Computed values

Ru2PdNi3GeSi2 (space group Ama2) (at 1.5 GPa) was studied in r2SCAN meta-GGA, where its longest Pd bond length in the first coordination shell equals 3.098 Å and its relative volume change equals -0.650 %.